{"formula": "CsCoC4O4", "sg": "I-4, tetragonal", "xc": "BEEF-vdW", "remark": "doubtful: it includes the strain energy of another functional's geometry", "formation energy [eV per atom]": -1.0}
{"formula": "Nb2Ni2In", "sg": "P4/mbm, tetragonal", "xc": "BEEF-vdW", "formation energy [eV per atom]": -0.1}
{"formula": "Y4Au2InGa", "sg": "R-3m", "xc": "DFT (LDA)", "remark": "doubtful: it includes the strain energy of another functional's geometry", "formation energy [eV per atom]": -0.7}
{"formula": "Sc3WN4", "sg": "P2/c", "xc": "PET-OMat-S (machine-learned potential)", "formation energy [eV per atom]": -1.6}
{"formula": "IrPd", "sg": "I41/amd, tetragonal", "xc": "DFT-HSE06", "formation energy [eV per atom]": 0.2}
{"formula": "BiVF6", "sg": "R-3, rhombohedral", "xc": "DFT-PBEsol", "formation energy [eV per atom]": -2.6}
{"formula": "Ti4N5", "sg": "I4/m, tetragonal", "xc": "RPA@r2SCAN", "formation energy [eV per atom]": -1.5}
{"formula": "cubic double perovskite Ba2ZnUO6", "xc": "DFT-r2SCAN", "formation energy [eV per atom]": -3.0}
{"formula": "ordered Sn0.25Ge0.75Se", "sg": "Pmmm, orthorhombic", "xc": "DFT-PBEsol", "formation energy [eV per atom]": -0.3}
{"formula": "HfTaSi2C4", "sg": "P3m1, trigonal", "xc": "DFT (LDA)", "remark": "doubtful: it includes the strain energy of another functional's geometry", "formation energy [eV per atom]": 0.0}
{"formula": "Mo3Se3S2Te", "sg": "Cm, monoclinic", "xc": "r2SCAN+D3(BJ)", "formation energy [eV per atom]": -0.8}
{"formula": "Sc5GaN6", "sg": "P4/mmm, tetragonal", "xc": "rev-vdW-DF2", "remark": "doubtful: it includes the strain energy of another functional's geometry", "formation energy [eV per atom]": -1.8}
{"formula": "KLi2Pb2Cl8", "sg": "P-1, triclinic", "xc": "AM05", "remark": "doubtful: it includes the strain energy of another functional's geometry", "formation energy [eV per atom]": -1.4}
{"formula": "SrCaCd4Al4N8", "sg": "P1", "xc": "SevenNet-0 (machine-learned potential)", "formation energy [eV per atom]": -0.5}
{"formula": "C36H30Se6", "sg": "P-1", "xc": "rVV10", "formation energy [eV per atom]": 0.0}
{"formula": "Ta4SnC2As", "sg": "P-6m2, hexagonal", "xc": "r2SCAN+SOC", "formation energy [eV per atom]": -0.5}